{"compound": "amorphous InGaZnO4 of low density (4.75 g/cm³)", "system": "O atom (bonded to 2 In and 1 Ga at 1.82 to 2.16 Å), defect-free, quenched sample 2", "method": "LAK on r2SCAN geometries", "remark": "such values missed their lab check; a learned potential made the glass", "¹⁷O C_Q [MHz]": 4.77}
{"compound": "In₂O₃ in the amorphous phase", "system": "O atom (bonded to 3 In; 1.48 Å from the defect) at an O vacancy holding one H (charge +1; as H on metal; the missing O was bonded to 3 In; nearest metals In at 1.6 Å, In at 2.2 Å, In at 2.4 Å, In at 3.1 Å and In at 3.8 Å)", "method": "LAK on r2SCAN geometries", "remark": "such values missed their lab check; a learned potential made the glass; includes a lasting rearrangement of the glass", "¹⁷O C_Q [MHz]": 4.99}
{"compound": "amorphous indium gallium zinc oxide with an atomic ratio of In:Ga:Zn = 5:1:6", "system": "O atom (bonded to 1 In and 3 Zn; 3.92 Å from the defect) at interstitial H (charge -1; as a hydroxyl; nearest metals In at 2.2 Å, Zn at 2.4 Å, Zn at 2.5 Å, In at 2.5 Å and In at 2.9 Å)", "method": "r2SCAN", "remark": "such values missed their lab check; a learned potential made the glass; metals trap two of the electrons, and in HSE06 such forms are almost never as stable as charge +1; includes a lasting rearrangement of the glass", "¹⁷O C_Q [MHz]": 4.11, "quadrupolar asymmetry parameter η_Q": 0.69}
{"compound": "amorphous indium gallium zinc oxide with an atomic ratio of In:Ga:Zn = 3:2:1", "system": "O atom (bonded to 1 In, 1 Ga and 1 Zn at 1.85 to 2.09 Å), defect-free, quenched sample 2", "method": "r2SCAN with semicore states", "remark": "such values missed their lab check; a learned potential made the glass", "¹⁷O C_Q [MHz]": 5.56}